crystal, space group, functional, remark, heat of formation [eV atom⁻¹]
Ga2Se2Te, R3m, rev-vdW-DF2, doubtful: it includes the strain energy of another functional's geometry, -0.33
YLaO3, "P3m1, no. 156", LDA, -, -3.80
InB3N4, "Pmm2, no. 25", PET-OMat-S (machine-learned potential), doubtful: it includes the strain energy of another functional's geometry, -0.12
HfTiCN, P3m1, PBE, -, -1.14
filled skutterudite Fe4PrP12, -, PBE, -, -0.62
Y4SbO4Cl, "P2/m, no. 10", MACE-MPA-0 (machine-learned potential), -, -2.97
Pb4AuPd3Li4, "C222, no. 21", SevenNet-0 (machine-learned potential), -, -0.31
CdCs2S2O6, "R-3m, no. 166", revPBE, doubtful: it relaxed to a cell whose proportions differ from the given one's by over 8%, -1.39